We ran r2SCAN+SOC on the (010) facet of Sc₅BiSe₄ (space group Immm, #71) (8.3 Å thick film) and found that its surface energy is 0.42 J/m².